LaTi$_2$Ni (P4/mmm)
functional: DFT (PBEsol)
C$_{33}$: 122.0 GPa
C$_{44}$: 36.24 GPa
Drude ħω_p (rms average over x, y and z): 3.869 eV
intraband plasma frequency ω$_p$ (E ∥ ab): 4.045 eV
ω$_p$ ∥ c: 3.492 eV
direction-averaged ρλ: 10.78 10⁻¹⁶ Ω m²

Ba$_3$Ga$_2$WO$_9$ (P$\bar{3}$m1)
functional: DFT (PBEsol)
C$_{33}$: 300.8 GPa
C$_{44}$: 59.71 GPa
VRH Poisson's ratio: 0.300
longitudinal sound speed in the polycrystalline material: 5.618 km/s
polycrystalline transverse sound velocity: 3.000 km/s
θ$_D$ from elastic constants: 427.2 K

Ni$_4$AgAl$_5$ (P4/mmm)
functional: DFT (PBEsol)
C$_{33}$: 180.1 GPa
C$_{44}$: 95.73 GPa
VRH Poisson's ratio: 0.312
longitudinal sound speed in the polycrystalline material: 6.187 km/s
polycrystalline transverse sound velocity: 3.236 km/s
θ$_D$ from elastic constants: 463.7 K

In$_4$NPAs$_2$ (P3m1)
functional: hybrid DFT (HSE06)
C$_{33}$: 139.7 GPa
C$_{44}$: 26.67 GPa
VRH Poisson's ratio: 0.318
empirically predicted hardness H$_V$: 4.350 GPa
longitudinal sound speed in the polycrystalline material: 4.395 km/s
polycrystalline transverse sound velocity: 2.270 km/s

Mg2Zr2Ga (I4/mmm)
functional: DFT (PBEsol)
C$_{33}$: 112.1 GPa
C$_{44}$: 60.21 GPa
VRH Poisson's ratio: 0.286
longitudinal sound speed in the polycrystalline material: 4.891 km/s
polycrystalline transverse sound velocity: 2.678 km/s
θ$_D$ from elastic constants: 325.1 K

CsKSbF$_6$ (P3m1)
functional: DFT (r2SCAN)
C$_{33}$: 30.80 GPa
C$_{44}$: 13.76 GPa
VRH Poisson's ratio: 0.320
longitudinal sound speed in the polycrystalline material: 3.096 km/s
polycrystalline transverse sound velocity: 1.594 km/s
θ$_D$ from elastic constants: 204.1 K

Mo2Ru3Ni (P3m1)
functional: hybrid DFT (HSE06)
C$_{33}$: 535.9 GPa
C$_{44}$: 118.4 GPa
VRH Poisson's ratio: 0.325
longitudinal sound speed in the polycrystalline material: 6.351 km/s
polycrystalline transverse sound velocity: 3.232 km/s
θ$_D$ from elastic constants: 452.3 K

Ca2MgGa3 (R-3m)
functional: hybrid DFT (HSE06)
C$_{33}$: 119.9 GPa
C$_{44}$: 31.94 GPa
VRH Poisson's ratio: 0.221
longitudinal sound speed in the polycrystalline material: 4.664 km/s
polycrystalline transverse sound velocity: 2.793 km/s
θ$_D$ from elastic constants: 326.7 K

ilmenite-type calcium metaplumbate
functional: DFT (PBEsol)
C$_{33}$: 141.3 GPa
C$_{44}$: 46.67 GPa
VRH Poisson's ratio: 0.321
longitudinal sound speed in the polycrystalline material: 5.050 km/s
polycrystalline transverse sound velocity: 2.595 km/s
θ$_D$ from elastic constants: 355.9 K

Ta$_4$Re (R$\bar{3}$m)
functional: hybrid DFT (HSE06)
C$_{33}$: 383.7 GPa
C$_{44}$: 100.6 GPa
VRH Poisson's ratio: 0.345
longitudinal sound speed in the polycrystalline material: 4.450 km/s
polycrystalline transverse sound velocity: 2.162 km/s
θ$_D$ from elastic constants: 280.2 K

AgAsF$_4$ (P4/mmm)
functional: DFT (PBEsol)
C$_{33}$: 149.4 GPa
C$_{44}$: 10.78 GPa
VRH Poisson's ratio: 0.382
longitudinal sound speed in the polycrystalline material: 4.869 km/s
polycrystalline transverse sound velocity: 2.129 km/s
θ$_D$ from elastic constants: 305.0 K

YVB$_4$ (P6/mmm)
functional: DFT (PBEsol)
C$_{33}$: 423.4 GPa
C$_{44}$: 226.4 GPa
VRH Poisson's ratio: 0.128
longitudinal sound speed in the polycrystalline material: 9.869 km/s
polycrystalline transverse sound velocity: 6.448 km/s
θ$_D$ from elastic constants: 994.3 K

YIrNiP$_2$ (I$\bar{4}$m2)
functional: DFT (PBEsol)
C$_{33}$: 281.6 GPa
C$_{44}$: 82.08 GPa
Drude ħω_p (rms average over x, y and z): 3.922 eV
intraband plasma frequency ω$_p$ (E ∥ ab): 3.212 eV
ω$_p$ ∥ c: 5.053 eV
direction-averaged ρλ: 13.50 10⁻¹⁶ Ω m²

Pt$_2$CuAl$_3$ (P$\bar{3}$m1)
functional: DFT (PBEsol)
C$_{33}$: 295.7 GPa
C$_{44}$: 44.46 GPa
Drude ħω_p (rms average over x, y and z): 6.116 eV
intraband plasma frequency ω$_p$ (E ∥ ab): 6.711 eV
ω$_p$ ∥ c: 4.707 eV
direction-averaged ρλ: 13.36 10⁻¹⁶ Ω m²

BaCdGa$_2$Al (I$\bar{4}$m2)
functional: DFT (PBEsol)
C$_{33}$: 91.71 GPa
C$_{44}$: 50.19 GPa
VRH Poisson's ratio: 0.221
longitudinal sound speed in the polycrystalline material: 4.170 km/s
polycrystalline transverse sound velocity: 2.496 km/s
θ$_D$ from elastic constants: 289.7 K

LiBTiO$_4$ (I$\bar{4}$)
functional: DFT (PBEsol)
C$_{33}$: 110.8 GPa
C$_{44}$: 41.88 GPa
VRH Poisson's ratio: 0.261
longitudinal sound speed in the polycrystalline material: 6.567 km/s
polycrystalline transverse sound velocity: 3.737 km/s
θ$_D$ from elastic constants: 559.5 K